- Ag₂VF₆ (001) surface (space group P4₂/mnm), Ag termination above 2 F, from the bulk band edges: HSE06 hybrid DFT conduction band minimum below the vacuum level 4.1 eV
- SrSnGeO5 (space group C2/c), (110) surface, ending in O over Sr, from the bulk band edges: r2SCAN meta-GGA conduction band minimum below the vacuum level 4.4 eV
- ilmenite-type ZnMnO₃ (101̄4) surface, O termination above 2 O, from the bulk band edges: r2SCAN+U conduction band minimum below the vacuum level 5.2 eV
- SrGa2O4 (space group P21/c), (100) surface, ending in O over O and Ga, from the bulk band edges: r2SCAN meta-GGA conduction band minimum below the vacuum level 3.3 eV
- Sr3CaO4 (space group Cmmm), (221) surface, ending in Sr2O2 over SrCaO2, from the bulk band edges: r2SCAN meta-GGA conduction band minimum below the vacuum level 0.1 eV
- Rb₃BAs₂ (110) surface (space group C2/c), RbAs termination above Rb, from the bulk band edges: HSE06 hybrid DFT conduction band minimum below the vacuum level 1.1 eV
- Ba₂LaFe₃O₉ (101̄1) surface (space group P3̄m1), FeO₂ termination above LaO, FeO₂ and BaO, from the bulk band edges: r2SCAN meta-GGA conduction band minimum below the vacuum level 4.4 eV
- CuGa2O(SeO3)3 (space group Pmna), (001) surface, ending in O over Se, from the bulk band edges: HSE06 hybrid DFT conduction band minimum below the vacuum level 3.7 eV